Crystal	Space group	System	Functional	Remark	Result
Ga5N3PAs	Imm2	-	PBEsol	-	lowest optical phonon at the zone centre (negative if imaginary) 59.95 cm⁻¹
TlCu2NbS4	Ama2	-	HSE06	-	theoretical band gap 2.64 eV
Mn4Pt4BiSb3	P-43m	-	AM05	-	density of states within about 0.4 eV of the Fermi level 0.302 states/eV per atom; spin polarisation near the Fermi level 62.39 %; largest spin moment on one atom 3.836 μB
AuTeH	P-1	-	rev-vdW-DF2	without LO-TO splitting	highest zone-center phonon frequency 4186 cm⁻¹
ordered CsYS1.5Te0.5	P3m1	-1.5% biaxial strain in the (0001) plane	PBEsol	-	lowest optical phonon at the zone centre (negative if imaginary) 39.95 cm⁻¹; mean electronic relative permittivity 6.146; long-wavelength refractive index (mean over directions) 2.479
In2GaAl3P6	P3m1	-	PBEsol	-	lowest optical phonon at the zone centre (negative if imaginary) 41.09 cm⁻¹
Pt3Cu	I4/mmm	-	r2SCAN+rVV10	-	formation energy -0.09 eV per atom
As4S5	P21/m	at 2 GPa	r2SCAN+D3(BJ)	-	theoretical smallest direct gap 2.067 eV
Hf2ZrIn3	Cmmm	-	PBEsol	-	elastic Debye temperature 279.7 K
Sc4Sb3As	Pm-3m	-	LDA	-	transverse speed of sound in a polycrystal 2.762 km/s; elastic Debye temperature 323.9 K
Hf3Rh6Zn2Ga	Immm	at 15 GPa	r2SCAN	without LO-TO splitting	highest zone-center phonon frequency 237 cm⁻¹
Cd2STe	Pmn21	-	r2SCAN+rVV10	-	density 5.431 g/cm³; mean distance to the nearest neighbour 2.605 Å; lattice constant a 4.374 Å; lattice constant b 8.786 Å; lattice constant c 6.118 Å; mean distance from the Cd site to its 3 nearest neighbours 2.637 Å